We ran RPBE on orthorhombic Sc3SiSe2 (Immm) and found that its energy of hydrogen adsorption with the revised Perdew–Burke–Ernzerhof (RPBE) functional is 0.11 eV and its adsorption energy of NH2 calculated with the RPBE functional is -0.04 eV. We ran DFT-r2SCAN on trigonal Fe4Ti2O9 (P-3) and found that its volume is 10.2 Å3/atom. When the orthorhombic La2WO6 (010) surface (Pmn21) is calculated with DFT-r2SCAN, the E_vac − E_VBM is 6.49 eV. When rhombohedral MgCdTeSe (R3m) is calculated with DFT-r2SCAN, the E_f is -0.96 eV/atom. We ran DFT-r2SCAN on Ta3V6C6F (P-31m) (no spin) and found that its volume is 10.8 Å3/atom. We ran DFT-r2SCAN on the hexagonal TiCrC2 (10-12) surface (P63/mmc) and found that its surface energy per unit area is 2.38 J m-2. We ran DFT-r2SCAN on tetragonal Ag2MgSnTe4 (I-42m) (elements: metals) and found that its formation energy E_f of the most favorable swap defect between two different elements is 0.10 eV. We ran DFT-r2SCAN on a neutral oxygen vacancy (V_{O}) in monoclinic MnNb3O6 (C2/m) and found that its total magnetic moment change ΔM upon vacancy formation is 0.00 μB.